First-principles data

* α-gallium(III) nitride, B$_{\mathrm{Ga}}$-V$_{\mathrm{N}}$ associate, total magnetization (μB): 0 for q = +3, 1 for q = +2: DD-r2SCAN (remark: one charge is never the lowest (negative U); such values missed their lab check) E(q = +3, R$_{eq}$ of q = +2) − E(q = +3, R$_{eq}$ of q = +3) 1.00 eV, Huang-Rhys parameter for charge state +3, from the relaxed geometry of charge state +2 44, effective vibrational energy ħΩ of the charge +3 state along the +3/+2 configuration coordinate 20 meV, E(q = +2, R$_{eq}$ of q = +3) − E(q = +2, R$_{eq}$ of q = +2) 1.06 eV, Huang-Rhys parameter for charge state +2, from the relaxed geometry of charge state +3 43, effective vibrational energy ħΩ of the charge +2 state along the +3/+2 configuration coordinate 22 meV
* wurtzite aluminum nitride, Ru$_{\mathrm{Al}}$ defect, charge state -2, 3 unpaired electrons: r2SCAN on-site IFC of Ru (softest axis) 7.3 eV/Å², intermediate principal value of the onsite force-constant tensor Φ$_{ii}$ of the ruthenium atom 7.3 eV/Å², on-site IFC of Ru (stiffest axis) 12.3 eV/Å²
* hydroxylated (101) face of α-cristobalite SiO$_{2}$ with 4.9 OH nm⁻² present as single silanols, band of the O-H stretch of weakly hydrogen-bonded OH bonded to Hf and Si (mixed with the O-H stretch of weakly hydrogen-bonded OH bonded to Si; one mode per cell) at the reacting site after the step O-HfBr3* + H → O-HfBr2* + HBr (earlier: HfBr4 binds at O-H and loses Br as HBr), cell covering 1.6 square nanometres: r2SCAN+rVV10 (remark: the product may have lower forms) average bond length for the stretching mode 0.976 Å, interatomic force constant along the bond axis, from the Cartesian Hessian 43.9 eV/Å², fraction of the band's vibrational character from the assigned motion 54 %, H-bond length d(H···O) 2.20 Å
* amorphous 10:1:1 indium-gallium-zinc oxide, In atom (neighbours O at 2.11, 2.17, 2.21 and 2.43 Å; H at 1.74 Å; nearest metal Ga at 3.09 Å; 1.74 Å from the defect) at an O vacancy with one H 2.5 Å away (charge -1; as H on metal; the missing O was bonded to 3 In and 1 Ga; the metals nearest to the vacant site are Ga at 1.6 Å, In at 2.1 Å, In at 2.2 Å, In at 2.4 Å and In at 3.6 Å): LAK on r2SCAN geometries (remark: such values missed their lab check, which had only other elements; a learned potential made the glass; the structure isn't a minimum in HSE06; metals trap two of the electrons, and in HSE06 such forms are almost never as stable as charge +1) ¹¹⁵In quadrupolar coupling constant C_Q -384 MHz, η (EFG) 0.83
* a-Al$_{2}$O$_{3}$ with 7.2 F atoms/nm², etch step HF(g) → F (on 1 Al) + H (on 1 O), with the surface's O-Al and O-Al parted (HF splitting its H-F bond, starting over Al and O), computational cell spanning 1.11 nm² in the surface plane: HSE06-D3(BJ)//r2SCAN+rVV10 (remark: not checked against measurements; one patch of a glass that a learned potential made; the surface is metastable, as it has a lower form) E$_{a}$ (from the adsorbed state) 0.44 eV, energy of the transition state with respect to the infinitely separated reactants -0.46 eV, reverse barrier 0.82 eV
* Si$_{2}$H$_{6}$* → SiH$_{3}$SiH$_{2}$* + H* step on Ni-terminated δ-Ni$_{2}$Si(100), indexed with b < a < c, at an Cl precoverage of 5.7 nm⁻², 1.05 nm² of surface per periodic cell: harmonic transition-state theory on r2SCAN+rVV10//rev-vdW-DF2 (remark: the same calculation in rev-vdW-DF2 missed its lab check on clean surfaces' barriers; the barrier may be too high, as the path starts above the reactants' lowest state; the saddle has no imaginary mode on a rigid slab) base-10 logarithm of the reaction probability per incident gas molecule at 300 °C, if not blocked by the layer 0.0
* monoclinic zirconium dioxide in P2$_{1}$/c, no. 14, Ge$_{\mathrm{Zr}}$-O$_{\mathrm{i}}$ associate, charge +1, C1 symmetry, local vibrational mode: the only one, mainly a stretch of O-O: RPBE at r2SCAN's lattice (remark: its lab check passed, but had no case like this) harm. freq. 1031 cm⁻¹
* first transition state in the aqueous cleavage of the Si-H bond of SiH2(SiH3)-H (a cluster model of silicon) by water (helped by NH3), 3 further explicit waters, etchant at 1 mol/L, associative path; at this point: Si-O forms and H transfer: B3LYP-D4/C-PCM d(Si–H) for the bond to the leaving group 1.486 Å, imaginary frequency magnitude 132 cm⁻¹, Si···O distance for the bond being formed 2.279 Å, bond angle between the attacking and departing groups 81 °
* dissociation of adsorbed Zr(C$_{2}$H$_{5}$)Br$_{3}$ into adsorbed ZrBr$_{3}$ and C$_{2}$H$_{5}$ on the Al-terminated (110) surface of D0₂₃ ZrAl$_{3}$: RPBE//rev-vdW-DF2 activation barrier relative to the adsorbed reactant 0.40 eV
* initially bare amorphous InGaZnO4, then modified (O replaced by 2 Cl: 0.9 per nm²), recoil ejection of ZnCl from the surface, kick along the outward normal to the group ZnCl as a whole with ligands that it shared with its neighbours, which has 2 Zn-O, 1 Zn-Cl and 1 Cl-Zn bonds to the surface and whose Zn lies 1.37 Å below the highest atom, 1.16 nm² cell at 0 K: r2SCAN molecular dynamics (remark: not checked against measurements; a weaker kick sends it skimming sideways, and might free it in the end; a learned potential made the glass; the threshold for a recoil of one of its atoms alone could be quite different) threshold recoil energy E$_{th}$ 11.5 eV, recoil threshold energy normalised by the frozen-atom removal energy 1.73
* capacitor stack at 0 V (film: wurtzite Ga$_{0.67}$Sc$_{0.33}$N (0001), both electrodes: W-terminated WN (0001)), 8 cation planes thick, ordered alloy with zigzag chains of the rarer cation, NiAs-type WN strained to fit the film, single domain, at the interface that the polarization points away from: r2SCAN+rVV10 (remark: not checked against measurements; an interface reacted) d$_{int}$ (last cation plane of the film to first plane of the electrode) 2.49 Å, vertical buckling in the electrode's terminating layer at the interface 0.10 Å, Bader charge per unit area of the electrode half nearer the interface 8.58 e/nm², average Bader charge per N atom in the film's outermost N layer -1.44 e, max. height of film N above the film's terminating cation layer 1.27 Å
* Mg on Ga's site with added H near the interface of pseudomorphic Al0.25Ga0.75N on GaN(0001), 3.7 Å into the GaN from interface 1, the Ga face, (0001), of GaN against Al0.25Ga0.75N: r2SCAN (remark: one site in one model; not checked against measurements) E$_{bind}$(H) (relative to the isolated atom, ε$_{F}$ at the VBM of GaN, positive if exothermic) 3.38 eV, binding energy relative to an isolated H atom with the Fermi level at midgap of GaN (positive = bound) 2.20 eV, binding energy relative to an isolated H atom with the Fermi level at the conduction band minimum of GaN (positive = bound) 1.02 eV
* bare W(100) surface, one impact of a neutral 25 eV He atom, at normal incidence, lateral offsets 0.93 Å from W at the top and 1.44 Å from W 1.5 Å down from the top, surface at 0 K: RPBE on r2SCAN geometries (remark: not checked against measurements; one trajectory, not a mean) post-impact energy change, relaxed slab holding the He plus departed species at rest, referenced to the pristine slab plus free projectile 6.53 eV
* AlClI$_{2}$* dissociating to AlI$_{2}$* + Cl* on Al/Cu-terminated η2-CuAl(001) (b < c < a): harmonic transition-state theory on rev-vdW-DF2 (remark: this method missed its lab check on barriers) log10(k$_{f}$/s⁻¹) at 200 °C 9.7, log10(k$_{f}$/s⁻¹) at 300 °C 10.2, log10(k$_{f}$/s⁻¹) at 400 °C 10.6, lg(k$_{rev}$/s⁻¹) at 300 °C, site-normalised, unit coverages 10.4, log10 of the reactive sticking coefficient at 300 °C 0.0
* layered hexagonal (held flat) Al0.67Sc0.33N with Zn on 4.17% of the cation sites and Hf on 4.17% of the cation sites, stress-free, one quasi-random Al28Sc16Hf2Zn2N48 cell: r2SCAN+rVV10 effective coordination number around Zn 4.3, mean bond length at Zn sites 2.099 Å, effective coordination number around N 4.5, mean bond length at N sites 2.026 Å
* gaseous Ru(OH)3F2: ωB97M-V//ωB97X-D3(BJ) lowest-energy spin multiplicity 2
* hydroxylated wurtzite ZnO(0001), with 5.6 bridging OH per nm², N atom (bonded to 2 O of the surface) of reacted NF3 (split into NO (with O from the slab, on O) and 3 × F (on Zn)), coverage 0.92 per nm²: r2SCAN+rVV10 (remark: the slab has an unscreened polarization field; other products may be lower) minimum adsorbate–substrate bond length d(N–O) 1.17 Å, maximum N–O bond distance to the substrate 1.41 Å, vertical distance above the highest heavy atom of the adsorbate-free surface 1.7 Å
* amorphous 1:1:4 indium-gallium-zinc oxide, hydroxyl's O at an O vacancy holding two H (charge +2): LAK ΔSCF on r2SCAN geometries (remark: a learned potential made the glass; without the cell's charged background, about 0.2 eV higher per unit of positive charge; some sites aren't minima in HSE06) O 1s BE shift vs. the defect-free film's O mean (average of 6 sites) 1.56 eV, O 1s chemical shift with respect to the average O 1s binding energy in the defect-free film, lowest of 6 sites 0.99 eV, shift in O 1s core-electron binding energy (ΔCEBE) from the O average of the film without defects, maximum of 6 sites 2.07 eV
* dissociation of adsorbed SiHBr$_{3}$ into adsorbed SiBr$_{3}$ and adsorbed H on the Si-terminated (021) surface of ZrSi$_{2}$ (c < a < b setting): optB88-vdW//rev-vdW-DF2 (remark: the same calculation in rev-vdW-DF2 missed its lab check) activation barrier relative to the adsorbed reactant 0.13 eV, energy of the activated complex relative to the reactant in the gas phase -0.46 eV
* an O vacancy with added N near the interface of amorphous HfO2 on amorphous InGa3Zn2O8, 0.7 Å into the amorphous InGa3Zn2O8 from interface 1: r2SCAN (remark: one site in one model; shallow levels aren't counted; includes a wider rearrangement of the stack; a more oxidized form may be more stable) stable charge state q at E$_{F}$ = E$_{V}$ (amorphous InGa$_{3}$Zn$_{2}$O$_{8}$) 5 e
* fivefold site of CrF$_{3}$(01$\bar{1}$2), reaction Cr* + F* + CH4(g) → Cr(CH3)* + HF(g) at a top Cr atom (originally bonded to 5 F), simulation cell with a 1.27 nm² cross-section parallel to the surface: RPBE//r2SCAN+rVV10 (remark: not checked against measurements; its electronic state is in doubt) reaction energy of the ligand uptake step 1.98 eV
* zirconium monocarbide in Fm$\bar{3}$m, no. 225, Pt$_{\mathrm{i}}$ migration: r2SCAN QTAIM (Bader) net atomic charge of Pt at the saddle point -0.54 e, Pt magnetic moment at the saddle point 0 μB, relaxation volume at the saddle point 27.2 Å3, shortest Pt-C interatomic distance at the saddle point 1.97 Å, shortest Pt-Zr interatomic distance at the saddle point 2.23 Å
* AuAl2 in Fm-3m, Na on Al's site, rich limits set by the pure elements or spontaneous vacancies, ignoring other compounds: PBEsol on r2SCAN geometries (remark: not checked against measurements) dissolution energy of Na from bulk Na (Au-rich) 0.65 eV, dissolution energy of Na from bulk Na (Al-rich) 1.33 eV
* magnesium and hafnium co-doped AlN, hexagonal BN-like polymorph with planarity enforced, 16.7% and 16.7% of cation sites respectively, on a wurtzite-phase (0001) template at -1% epitaxial strain, single quasirandom Al$_{32}$Mg$_{8}$Hf$_{8}$N$_{48}$ supercell: HSE06 on r2SCAN+rVV10 geometries (remark: not checked against measurements) energy above the wurtzite film 325.6 meV per formula unit